Computed values

At the AMSET without the carriers' screening of phonons (r2SCAN's bands fitted to HSE06's, with spin-orbit coupling) level, ZnSb2 [P4_12_12, #92] (temperature: 600, bands: hse06, carriers: electrons, doping: 19) shows a rate at which polar phonons scatter electrons in the pure crystal at 600 K of 13.3 per ps and a Seebeck coefficient with 10¹⁹ electrons per cm³ at 600 K by AMSET of -484 μV/K.